First-principles data

HSE06-D3(BJ)//r²SCAN+rVV10 gives the etch step H(g) → H (on the site's own Si), with the surface's Si-C parted (the first reaction of H• near the Si-O back bond of (*CH2)2(*O)SiF; CH2 in place of two of the site's O neighbours) on α-cristobalite SiO2(101) with 4.9 single silanols per nm² (1.63 nm² cell) (remark: not checked against measurements) an adsorption energy before reaction (negative if bound) of -0.08 eV and a reaction energy (from the separated reactants to the product) of 0.22 eV.
HSE06-D3(BJ)//r²SCAN+rVV10 with a ωB97M-V cluster correction gives the etch step (*N)2(*NH)SiCl + H2O(g) → (*N)2SiCl(OH)···*NH2 (H2O adding across the Si-N back bond (to *NH)) on β-Si3N4(0001) with 6.0 Cl and 6.0 NH per nm² (1.50 nm² cell) (remark: not checked against measurements) an adsorption energy before reaction (negative if bound) of -0.15 eV.
HSE06-D3(BJ)//r²SCAN+rVV10 predicts that the etch step Cl2(g) → Cl (on a further Ge) + Cl (on the site's own Ge), with the surface's Ge-Ge and Ge-Ge parted, and Ge-H formed (the first reaction of Cl2 near the Ge-Ge chain bond of (*Ge)(*GeH)2GeH) on Ge(110), with one H on each top Ge atom (1.36 nm² cell) (remark: not checked against measurements) has an adsorption energy before reaction (negative if bound) of -0.20 eV and a reaction energy (from the separated reactants to the product) of -1.09 eV.
rev-vdW-DF2//r²SCAN+rVV10 predicts that the reaction O-H* + InCp → O-In* + CpH (first ligand exchange) on hydroxylated m-HfO₂(1̄11) with 2.3 terminal and 2.3 bridging OH per nm² (1.31 nm² supercell) (remark: not checked against measurements) has an adsorption energy before reaction (negative if bound) of -0.72 eV and a reaction energy (from the separated reactants to the separated products, at the best site found) of -0.12 eV.
HSE06-D3(BJ)//r²SCAN+rVV10 predicts that the etch step (*O)(*Si)(*SiH)SiH + HCl(g) → (*O)(*SiH)SiHCl + *SiH (HCl breaking the Si-Si back bond; O inserted in one of its back bonds) on H-terminated Si(100)-(2×1) (one H per dimer atom) (1.18 nm² surface cell) (remark: not checked against measurements) has an adsorption energy before reaction (negative if bound) of -0.34 eV.